First-principles data

vacuum-separated ZrO2 (001) slab containing 6 cation planes and constructed from the non-centrosymmetric orthorhombic structure (space group Pca2_1), bulk polarization along c, both surfaces with 1 HCl adsorbed apiece per 27 Å² cell, surface polarity assigned as cleaved by PBEsol on r2SCAN+rVV10 geometries (remark: not checked against measurements; the film left that phase as it relaxed, and what it became depends on the search) => excess energy per surface area (mean of both faces, relative to the crystal and free HCl at 0 K) 0.578 J/m², energy relative to the bulk monoclinic (P21/c) phase and free HCl at 0 K 212.9 meV per cation
(Ca, Ta) co-doped layered hexagonal GaN with 33.3% Ca and 16.7% Ta on the cation sites, layers held flat, fully relaxed Ga24Ca16Ta8N48 supercell, one special quasi-random structure by HSE06 on r2SCAN+rVV10 geometries (remark: not checked against measurements) => highest filled level relative to the wurtzite phase's (aligned at the anions) -0.38 eV, lowest empty level relative to the wurtzite phase's (aligned at the anions) -0.02 eV
gaseous TeOCl2⁻, doublet, anion of: dichlorooxotellurium by ωB97X-D3(BJ) => harmonic wavenumber (mode 1 of 6 in ascending order) 76 cm-1, harmonic wavenumber (mode 2 of 6 in ascending order) 92 cm-1, harmonic wavenumber (mode 3 of 6 in ascending order) 207 cm-1, harmonic wavenumber (mode 4 of 6 in ascending order) 251 cm-1, harmonic wavenumber (mode 5 of 6 in ascending order) 253 cm-1, harmonic wavenumber (mode 6 of 6 in ascending order) 858 cm-1
single interstitial Ni atom in a-Al2O3, defect charge -1, EF at mid-gap, mean over cells (lowest-energy site in each) by HSE06 on r2SCAN geometries (remark: not checked against measurements; a learned potential made the glass) => solution energy (against a free Ni atom) 0.67 eV
gaseous Al(SiH3)Cl⁻, singlet, anion of: chloro(silyl)aluminium by ωB97X-D3(BJ) => zero-point energy 0.656 eV, lowest harmonic wavenumber 68 cm-1, highest harmonic wavenumber 2090 cm-1
SiO2 (amorphous, 4.1 surface OH per nm²), Al atom (bonded to 3 C, and to O of the surface) of intact adsorbed AlMe3, surface coverage 0.69 nm⁻² by r2SCAN ΔSCF on r2SCAN+rVV10 geometries (remark: its lab check passed, but had no case like this; one small patch, and a learned potential made the glass; the surface is metastable, as it has a lower form; its calibration, in a metal, may not carry over; at best metastable, as a reacted form is lower) => core-level Al 2p3/2 binding energy (from the vacuum level of the adsorbate-free surface, calibrated to one measured line) 77.70 eV
reaction HBr* → Br* + H* on N-terminated ε-TaN(10-11) by RPBE//rev-vdW-DF2 (remark: not checked against measurements) => reaction energy (each species adsorbed separately) -2.65 eV
clean TiN(100), reaction RuO4 → RuO3* + O* at a full inhibitor layer of trichloro(propyl)silane (bound by Si(nPr)Cl3 → SiC3H7Cl2* + Cl*; 1.7 per nm²), 1.78 nm² slab cell, gas phase at 10 Pa by transition-state theory on rev-vdW-DF2//r2SCAN+rVV10 (remark: not checked against measurements; its electronic state is in doubt; the product can fall back, so it assumes a further step that takes 1 s; with estimated vibrations) => log10 of the net rate per site in s⁻¹, ignoring competing reactions (150 °C) -14.9, log10 of the net rate per site in s⁻¹, ignoring competing reactions (250 °C) -11.9, log10 of the net rate per site in s⁻¹, ignoring competing reactions (350 °C) -9.8
Cl at the Cu(111)/TaN(0001) coincidence interface with Ta-terminated WC-type TaN, 1 solute per 0.66 nm², 4:3 surface unit cell match, twist angle 30°, TaN strain -0.6% and -0.6% by RPBE (remark: the same calculation in r2SCAN missed its lab check; an idealized interface, with no sites tried inside the TaN; the conductor would break within itself first) => Rice-Wang change in the work of separation per solute atom (negative if embrittling) (solute on the TaN fracture surface) -4.53 eV
MoO2Cl2 adsorbed on fluorinated monoclinic HfO2(-111), with 18.3 F per nm², coverage 0.76 per nm², intact by RPA@PBEsol//r2SCAN+rVV10 (remark: not checked against measurements; the surface is metastable, as it has a lower form; a bond of the surface opens) => adsorption energy (negative if bound) -0.91 eV
gas-phase dissociation SnMe3(CH2Ph) → SnMe3 + CH2Ph by r2SCAN-D4//ωB97X-D3(BJ) (remark: not checked against measurements) => bond dissociation energy at 0 K 2.22 eV
single C atom inserted into amorphous Ta2N, in one cell, at the most stable site, with nearby atoms Ta 2.12, Ta 2.16, Ta 2.18, Ta 2.20, Ta 2.27, Ta 2.42 Å away by r²SCAN (remark: a learned potential made the glass) => Bader charge of C -1.86 e, rough partial volume of C 3.7 Å³, largest displacement of a host atom (one of Ta) 0.20 Å
amorphous InGaO_x (In/Ga = 3/1), O atom (bonded to 3 In; 3.25 Å from the defect) at an O vacancy (charge +2; the missing O was bonded to 2 In and 2 Ga; nearest metals In at 2.2 Å, Ga at 2.4 Å, In at 2.5 Å, Ga at 2.6 Å and Ga at 3.4 Å) by r²SCAN (remark: not checked against measurements; a learned potential made the glass; includes a lasting rearrangement of the glass; without the cell's charged background, about 0.2 eV higher per unit of positive charge; with the core hole its sign may differ) => initial-state O 1s binding-energy shift (relative to its element's mean in the defect-free film) -0.39 eV, initial-state O 1s binding-energy shift (relative to the same atom without the defect) -0.32 eV
InGaZnO4 in a low-density amorphous state at 4.75 g/cm³, O atom (bonded to 2 In, 1 Ga and 1 Zn; 2.93 Å from the defect) at an O vacancy holding one H (charge -1; as H on metal; the missing O was bonded to 2 In and 1 Zn; nearest metals In at 1.4 Å, In at 2.4 Å, Zn at 2.6 Å, Ga at 3.1 Å and In at 3.7 Å) by r²SCAN (remark: such values missed their lab check; a learned potential made the glass; metals trap two of the electrons, and in HSE06 such forms are almost never as stable as charge +1) => quadrupole coupling C_Q of ¹⁷O 3.25 MHz, field-gradient asymmetry η 0.65
O_i in a-In-Ga-Zn-O (In:Ga:Zn = 1:3:2), at a site where it rests at charge 0 as a peroxide ion, with O bonded to Ga at 1.87 Å, Zn at 2.03 Å, and O bonded to Zn at 2.13 Å, In at 2.20 Å, Fermi level at the conduction band minimum, against ½O2 by r²SCAN (remark: a learned potential made the glass; not checked against measurements, and a related check on crystals missed; one site in one model) => formation energy (charge -2) -1.04 eV
amorphous InGaZnO_x (In/Ga/Zn molar ratio 1/2/1), Ga atom (neighbours O at 1.84, 1.91 and 1.96 Å; nearest metal Zn at 2.84 Å; 1.71 Å from the defect) with the most spin in its sphere at an O vacancy (charge +1; the missing O was bonded to 1 In and 2 Ga; nearest metals Ga at 1.7 Å, In at 2.7 Å, Ga at 2.9 Å, Ga at 3.0 Å and Zn at 3.1 Å) by r²SCAN (remark: a learned potential made the glass; this form is never the stable one in HSE06) => net s spin on the atom (in its PAW sphere) 0.182 electrons, net p spin on the atom (in its PAW sphere) 0.133 electrons, net d spin on the atom (in its PAW sphere) -0.002 electrons
bare Ru(0001) slab, inhibitor layer of CF3COOH (bound by CF3COOH → C2O2F3* + ½ H2), A = 1.57 nm² per cell by RPBE//r2SCAN+rVV10 (remark: r2SCAN+rVV10 missed its lab check on layers' densities and losses) => saturation coverage (until sites run out or further molecules gain over 1.1 eV less than the first) 5.1 molecules per nm²
amorphous Si3N4 with surface densities of 4.3 NH2 and 4.3 NH per nm², reaction [C7H5O2]* + HfCl4 → Cl* + [C7H5O2]HfCl3 at a full inhibitor layer of benzoic acid (bound by PhCOOH + NH2* → C7H5O2* + NH3; 4.3 per nm²), less one molecule per cell,, A = 1.16 nm² per cell by r2SCAN+rVV10 (remark: one patch of a glass that a learned potential made; the slab has a lower form) => Bader charge of the reacting Si atom at the transition state 3.09 e, Bader charge of the reacting O atom at the transition state -1.35 e, Bader charge of the reacting Hf atom at the transition state 2.48 e, Bader charge of the reacting Cl atom at the transition state -0.69 e
gas-phase reaction AsH2(nPr) → AsH + C3H8 by PBE0-D3(BJ) => magnitude of the transition state's imaginary frequency 367 cm-1, As-H distance in the transition state (breaking bond) 1.645 Å, As-C distance in the transition state (breaking bond) 2.346 Å, C-H distance in the transition state (forming bond) 1.290 Å
BPSG oxide with atomic ratios B/Si = 3/14 and P/Si = 2/14 (simulation cell Si28B6P4O75), reaction B-O + H2 → B-H + H-O of one molecule with one B-O bond, minimum over the sampled bonds of this type by PBE0-D3(BJ) on r2SCAN+rVV10 geometries (remark: the same calculation in r2SCAN+rVV10 missed its lab check on reaction energies; the glass is a bond-switching model) => reaction energy (from the free gas and the empty glass, negative if favourable) 0.32 eV
MoSi2 [I4/mmm, No. 139], vacancy-assisted Au migration, Si sublattice, paired with V_Si, rich limits at the elemental references or the onset of spontaneous vacancy formation, other compounds not considered by optB86b-vdW on r2SCAN geometries (remark: the same calculation in r2SCAN missed its lab check; may not be converged with the cell's size; diffusion in real samples may be far faster) => activation energy of diffusion with equilibrium vacancies (Mo-rich) 2.40 eV, activation energy of diffusion with equilibrium vacancies (Si-rich) 3.09 eV
the bcc W(110) / MnP-type PtSi(010) junction, listed from the bottom up, matched at 14:3 surface cells, strained by up to 1.8%, each crystal's close-packed rows turned from the last one's by 6° by r²SCAN (remark: this method missed its lab check; an idealized interface; a lower structure may exist) => work of adhesion (between the lower W and the upper PtSi) 3.74 J/m²
(100) surface of HfF4, reaction Hf* + 4 F* + 3 HCOOH(g) → Hf vacancy + HfF(HCOO)3(g) + 3 HF(g) at a top Hf atom (originally bonded to 6 F), surface area of 1.52 nm² per cell by r2SCAN+rVV10 (remark: this method missed its lab check on which materials etch) => overall reaction energy per atom removed 4.02 eV
gas-phase dissociative electron attachment e⁻ + ZrCpCl2 → ZrCpCl⁻ + Cl by r2SCAN-D4//ωB97X-D3(BJ) (remark: not checked against measurements; a ground state's spin is unsure) => thermochemical threshold energy at 0 K 4.21 eV